Computed values

[LDA on r2SCAN+rVV10 geometries] orthorhombic (Pca2_1) ZrO2(001) ferroelectric capacitor with Mo(110) electrodes at zero bias, 8 cation planes thick, bcc Mo strained to fit the film, abrupt single-domain model, polarization counted from cubic fluorite, with 1/2 O added for each outermost cation at its top interface, polarized away from the top interface (remark: not checked against measurements; includes any change in the interface's reconstruction): energy relative to the stoichiometric interface (O2 reference at 0 K, uncorrected) = -4.38 eV per O added
[PBEsol with a finer k-mesh on r2SCAN+rVV10 geometries] orthorhombic (Pca2_1) ZrO2(001) ferroelectric capacitor with W(110) electrodes at zero bias, 8 cation planes thick, bcc W strained to fit the film, abrupt single-domain model, polarization counted from cubic fluorite, with 1 O added for each outermost cation at its top interface, polarized away from the top interface (remark: not checked against measurements; includes any change in the interface's reconstruction): energy relative to the stoichiometric interface (O2 reference at 0 K, uncorrected) = -3.82 eV per O added
[PBEsol on r2SCAN+rVV10 geometries] polar Pca2_1 HfO2(001) slab between the Ti faces of two TiN(111) electrodes shorted together, 8 cation planes thick, rock-salt TiN strained to fit the film, abrupt single-domain model, polarization counted from cubic fluorite, with 1 O added for each outermost cation at its top interface, polarized toward the top interface (remark: not checked against measurements; includes any change in the interface's reconstruction): energy relative to the stoichiometric interface (O2 reference at 0 K, uncorrected) = -5.16 eV per O added